1. diffusion of the interstitial H along the Σ3 (111)[1-10] symmetric tilt grain boundary in CsCl-type NiAl: r2SCAN meta-GGA (remark: not checked against measurements) defect segregation energy with respect to bulk NiAl (negative = bound) -0.66 eV